{"formula": "unsupported (-111) nanosheet comprising 6 cationic layers of m-ZrO2 (P21/c)", "case": "bare, doped with 1 Ge for Zr per 44 Å² cell, dopants in the middle layers", "xc": "PBEsol on r2SCAN+rVV10 geometries", "remark": "not checked against measurements", "Ge solution energy with rutile GeO2 as reactant and monoclinic ZrO2 as product [eV per Ge]": 1.013, "magnitude of the doping-induced change in the vacuum-level step [eV]": 0.00}